## Cl1 Fe1 O1 [Pca2<sub>1</sub>, No. 29]
r2SCAN+U results
G-modulus: 9 GPa
Young's modulus: 21 GPa